{"compound": "bare RuAl(110) surface", "system": "N atom (bonded to H, and to Al and 2 Ru of the surface) of intact adsorbed NH, adsorbed at an areal density of 1.00/nm²", "method": "RPBE ΔSCF on r2SCAN+rVV10 geometries", "remark": "its lab check passed, but had no case like this", "binding energy Eb of the nitrogen 1s level with respect to the Fermi energy after calibration to one experimental line [eV]": 397.20}
{"compound": "the gas-phase dissociation WOCl4(AsH3) → WCl4(AsH3) + O", "method": "B2GP-PLYP-D3(BJ)//ωB97X-D3(BJ)", "remark": "not checked against measurements", "BDE at 0 K [eV]": 6.11}
{"compound": "Si0.5Ge0.5(100)-(2×1), with one H on each dimer atom", "system": "C atom (in C4H12HfO4; bonded to 3 H and O; C-O 1.46 Å) of reacted Hf(OMe)4 (inserted into a surface Ge-Si bond), coverage 0.82 per nm²", "method": "r2SCAN on r2SCAN+rVV10 geometries", "remark": "one random arrangement of the alloy; other products may be lower; less sure, as electrons probably drifted into a level that the hole pulls down", "final-state partial charge on C from Bader analysis, including the charge of the core hole [e]": -0.66, "gain in QTAIM electron population of the adsorbate due to the core hole (exaggerates the charge transfer)": 0.20}
{"compound": "beta-Si3N4", "space_group": "P63/m", "system": "Rh_Si, M_tot = 0 μ_B at q = -3, M_tot = 1 μ_B at q = -4", "method": "r2SCAN meta-GGA", "remark": "one charge is never the lowest (negative U); the spin is unsure; an unsure charge correction; this method missed its lab check", "ε(3-/4-) − Ev [eV]": 3.91, "Ec − ε(3-/4-) [eV]": 1.08}
{"compound": "amorphous In-Ga-Zn oxide (In:Ga:Zn = 1:2:1)", "system": "interstitial H (charge 0; as H on metal; nearest metals Zn at 1.7 Å, Ga at 2.3 Å, Ga at 2.6 Å, Ga at 2.9 Å and Ga at 3.0 Å)", "method": "LAK on r2SCAN geometries", "remark": "not checked against measurements; a learned potential made the glass; this form is never the stable one in HSE06", "second-moment width √M2 of the full In, Ga and H ESR hyperfine envelope [mT]": 18.5, "standard deviation of the full EPR spectrum due to In, Ga and H hyperfine splittings excluding the largest-contributing nucleus [mT]": 4.0, "normalized participation ratio of the spin density (~170-atom cell)": 0.033}
{"compound": "first transition state in the aqueous cleavage of the Si-H bond of SiH2(GeH3)-H (a cluster model of SiGe) by F⁻", "system": "3 further explicit waters, etchant at 1 mol/L, associative path; at this point: Si-F forms", "method": "ωB97M-V/SMD//B3LYP-D4", "Si–H(leaving group) Wiberg bond index": 0.94, "IAO-derived charge of the silicon center [e]": 0.59, "net atomic charge of the leaving H from IAO population analysis [e]": -0.16, "Wiberg bond index of the forming Si–F bond": 0.18}
{"compound": "wurtzite AlN with In on 16.7% of the cation sites", "system": "(0001) film at +2% biaxial strain, one quasi-random Al40In8N48 cell", "method": "DFT-LDA", "remark": "not checked against measurements", "lattice parameter a [Å]": 3.216, "c lattice parameter [Å]": 5.008}
{"compound": "alpha-quartz SiO2", "space_group": "P3221", "system": "B on Si's site next to N on O's site, charge -1, spin 1/2, about C1 symmetry, nucleus: O with 1 B at 1.47 Å and 1 Si at 1.58 Å, 2.43 Å from the atom with the most spin", "method": "r2SCAN on HSE06 geometries", "oxygen-17 quadrupole coupling constant (QCC) [MHz]": -5.69, "net spin within the atom's Voronoi cell [electrons]": 0.025}